DFT results

We ran DFT (r2SCAN) on Rb4HI2Cl in Cmmm (remark: doubtful: the cell and its end members may not have kept one structure) and found that its energy relative to the composition-weighted average of Rb<sub>4</sub>HCl<sub>3</sub> and Rb<sub>4</sub>HI<sub>3</sub> in their Cmmm forms is 42.26 meV per atom.